DFT results

Compound & System & Theory & new Ge–Cl bond length in the product [Å] & new Ge–H bond length in the product [Å] \\
\hline
F-terminated Ge(111) with one F per top-layer Ge atom & etch step (*Ge)3GeF + HCl(g) → (*Ge)2GeClF + *GeH (HCl breaking the Ge-Ge back bond), A = 1.25 nm² per surface cell & r²SCAN+rVV10 & 2.13 & 1.54 \\